DFT results

formula; symmetry; case; method; remark; log10 of the net-transport (not tracer) diffusivity of Co in cm²/s at 100 °C; log10 of the net-transport (not tracer) diffusivity of Co in cm²/s at 300 °C; log10 of the net-transport (not tracer) diffusivity of Co in cm²/s at 400 °C
CoSi2; Fm-3m; stoichiometric crystal; PBEsol + transition-state theory with r2SCAN vibrations; "the same calculation in r2SCAN missed its lab check on diffusion in compounds; the vibrations may not be converged with the k-points; a lower path may exist"; -45.2; -30.4; -26.3